Crystal & Symmetry & Case & Functional & Result \\
\hline
Bi2GaIn & #12 & +1.6% biaxial strain parallel to (001) & DFT (PBEsol) & atomic volume 27.5 A^3/atom \\
SnIn2Rh2 & #164 & - & DFT (PBEsol) & formation energy per atom -0.43 eV/atom \\